CuNi2Ta [I4/mmm]; MACE-MPA-0 (machine-learned potential) (remark: without LO-TO splitting); top zone-centre optical mode 211 1/cm
MgNb2Sc [P4/mmm]; GGA-PBEsol; ħω_p (directional average) 4.450 eV; unscreened plasma energy in the basal plane 4.468 eV; ħω_p,c 4.413 eV; direction-averaged resistivity scaling figure of merit (ρ0λ) 9.456 10⁻¹⁶ Ω m²; ab-plane ρ × λ 9.240 10⁻¹⁶ Ω m²; ρλ along the c-axis 9.920 10⁻¹⁶ Ω m²
AuAg3TeSe [R3]; r2SCAN meta-GGA; heat of formation -0.10 eV per atom
ordered In0.5Ga0.5AlO3 [R-3], under uniaxial strain of -0.5% in the [0001] direction; GGA-PBEsol; average volume per atom 10.5 Å³/atom
NbTi2CN2 [Imm2]; optPBE-vdW; DOS within ~0.2 eV of EF 0.393 states/eV per atom
GaNaI4 [I-4]; MACE-MPA-0 (machine-learned potential); bulk modulus B0 3 GPa
Ti2AgAl3 [R-3m]; HSE06 hybrid DFT; bulk modulus B0 119 GPa
SnZrNbWS8 [P-1]; SG4; heat of formation -0.83 eV per atom
Al2PtNi2Ca [Cmmm]; GGA-PBEsol; average volume per atom 15.5 Å³/atom
Lu3MgO [Pm-3m]; LAK; average volume per atom 21.1 Å³/atom
Zn3Sc [P63/mmc]; PET-OMat-S (machine-learned potential); average volume per atom 16.6 Å³/atom
Ni2SrSi2 [I4/mmm], (001) biaxial strain, ε = -3.6%; HSE12s; DOS within ~0.2 eV of EF 0.426 states/eV per atom; energy relative to the unstrained structure 22.96 meV atom⁻¹; mean in-plane stress (negative in compression) -5.223 GPa